Computed values

At the r2SCAN level, Cu$_{2}$BeO$_{3}$ (space group P-4m2, no. 115) shows a density of 5.45 g/cm³, an energy above competing phases of 33 meV/atom and a cohesive energy of 4.83 eV/atom.
According to r2SCAN, La$_{2}$Rh$_{2}$Cd (space group P4/mbm, no. 127) has a density of 8.50 g/cm³, a cohesive energy of 4.63 eV/atom and a states at Fermi level of 0.659 per eV per atom.
According to r2SCAN, Ti$_{4}$AlAs (space group I422, no. 97) has a density of 4.99 g/cm³, an energy above competing phases of 59 meV/atom, a cohesive energy of 4.78 eV/atom and a states at Fermi level of 0.43 per eV per atom.
At the r²SCAN+rVV10 level, NaHg$_{2}$O$_{2}$Cl (space group Cccm, no. 66) shows a density of 7.00 g/cm³ and a cohesive energy of 2.59 eV/atom.
According to r2SCAN, MgAsN (space group Pnma, no. 62) has a density of 3.88 g/cm³, an energy above competing phases of 95 meV/atom and a cohesive energy of 3.62 eV/atom.
According to r2SCAN, UCu$_{2}$Si$_{2}$ (space group I4/mmm, no. 139) has a density of 8.80 g/cm³, an energy above competing phases of -72 meV/atom, a cohesive energy of 4.95 eV/atom and a states at Fermi level of 0.44 per eV per atom.
According to r²SCAN+rVV10, KInS2 (space group I-42d) has a density of 3.24 g/cm³ and a cohesive energy of 3.56 eV/atom.
At the r2SCAN level, Rb$_{2}$NiAs$_{2}$ (space group Pnma, no. 62) shows a density of 4.17 g/cm³, an energy above competing phases of 12 meV/atom and a cohesive energy of 2.88 eV/atom.